DFT results

GGA-PBEsol run on Ba2TiRuO6 (P4/mmm, No. 123), H substitutional on O (HO) (next to 1 Ru and 1 Ti), 16.7% H finished: lattice parameter a = 3.973 Å
GGA-PBEsol run on Hf2GeSiTe2 (P-4m2, No. 115), Ta substitutional on Hf (TaHf), 1 in 8 finished: lattice parameter a = 3.661 Å, cell parameter along the c axis = 9.545 Å, avg. dopant–NN distance (8 neighbors) = 2.791 Å, ΔV_atom/V_atom = 1.875 %